Task: estimate the r2SCAN+rVV10 result for monoclinic C5H11N3S in P21/c, no. 14.
Answer: field gradient Vzz (S) 21.4 ×10²¹ V/m², field gradient's asymmetry (S) 0.53, quadrupole coupling size (S) 35.9 MHz and highest NQR line (S) 18.8 MHz

Q: What does DFT-r2SCAN give for CsZn3F9 in P6/mmm?
A: The electrons per atom (filled shells, Cs 5p) is 6.0, the band centre from the Fermi level (filled shells, Cs 5p) is -4.61 eV, the electrons per atom (filled shells, Zn 3d) is 9.7, the band centre from the Fermi level (filled shells, Zn 3d) is -4.21 eV, the electrons per atom (filled shells, F 2p) is 5.7 and the band centre from the Fermi level (filled shells, F 2p) is -2.10 eV.